Computed values

We ran r2SCAN+rVV10 on monoclinic HgGeSe [No. 11] and found that its second-largest principal plasma energy ħω_p as a fraction of the largest is 0.99, its fraction of incident solar radiation absorbed by a flat surface is 48 %, its T$_{vis}$ (daylight, 200 nm thick film) is 0.00 %, its −ε$_{1}$/ε$_{2}$ at 555 nm is 0.00, its reflectance R at λ = 555 nm is 52 % and its difference in reflectivity between polarization directions at a wavelength of 555 nm is 3 points. When trigonal YAg$_{3}$In$_{2}$ [No. 164] is calculated with DFT (r2SCAN), the second-largest principal plasma energy ħω_p as a fraction of the largest is 0.83, the fraction of incident solar radiation absorbed by a flat surface is 33 %, the T$_{vis}$ (daylight, 10 nm thick film) is 32 %, the −ε$_{1}$/ε$_{2}$ at 633 nm is 0.53, the reflectance R at λ = 633 nm is 63 % and the difference in reflectivity between polarization directions at a wavelength of 633 nm is 22 points. When InTa2Nb6S24 [C2/m] is calculated with DFT (r2SCAN), the second-largest principal plasma energy ħω_p as a fraction of the largest is 0.49, the fraction of incident solar radiation absorbed by a flat surface is 55 %, the T$_{vis}$ (daylight, 10 nm thick film) is 61 %, the −ε$_{1}$/ε$_{2}$ at 633 nm is 0.00, the reflectance R at λ = 633 nm is 42 % and the difference in reflectivity between polarization directions at a wavelength of 633 nm is 45 points. We ran DFT (r2SCAN) on double perovskite Sr2TiMoO6 [No. 225] and found that its second-largest principal plasma energy ħω_p as a fraction of the largest is 1, its fraction of incident solar radiation absorbed by a flat surface is 63 %, its T$_{vis}$ (daylight, 200 nm thick film) is 17 %, its −ε$_{1}$/ε$_{2}$ at 555 nm is 0.00 and its reflectance R at λ = 555 nm is 5 %.